{"formula": "reaction (CH3)2NNH2* → N(CH3)2* + NH2* on Rh(111) precovered with 1.3 hfac per nm²", "case": "1.57 nm² cell, hfac: hexafluoroacetylacetonate", "xc": "optB88-vdW//rev-vdW-DF2", "remark": "the same calculation in rev-vdW-DF2 missed its lab check on clean surfaces' barriers; any barrier to entering the layer is left out", "energy of the transition state relative to the gas-phase reactant [eV]": -1.73}
{"formula": "dissociation step H2(a) → 2 H(a) on Ir(211) bearing an adlayer of 2.2 EtCp per square nanometre", "case": "1.82 nm² surface supercell", "xc": "optB88-vdW//rev-vdW-DF2", "remark": "the same calculation in rev-vdW-DF2 missed its lab check on clean surfaces' barriers; any barrier to entering the layer is left out; the saddle is mainly another motion than the bond's breaking", "energy of the transition state relative to the gas-phase reactant [eV]": 0.00}
{"formula": "the reaction MoO2Cl2* → MoO2Cl* + Cl* on Mo(110) precovered with 10.7 O per nm²", "case": "1.12 nm² cell", "xc": "r²SCAN+rVV10//rev-vdW-DF2", "remark": "the same calculation in rev-vdW-DF2 missed its lab check on clean surfaces' barriers; the layer has a lower arrangement that the search missed; the saddle has no imaginary mode on a rigid slab; the layer rearranges into a higher form than its reference, and a lower one may exist; DFT didn't follow the whole path", "energy of the transition state relative to the gas-phase reactant [eV]": -3.17, "energy of the transition state less that on the clean surface, both relative to the gas [eV]": 1.87}
{"formula": "the reaction HCOOH* → CHOH* + O* on Ru(0001) precovered with 3.1 Me-amd per nm²", "case": "1.59 nm² cell, Me-amd: N,N'-dimethylacetamidinate", "xc": "RPBE//rev-vdW-DF2", "energy of the transition state relative to the gas-phase reactant [eV]": 1.86}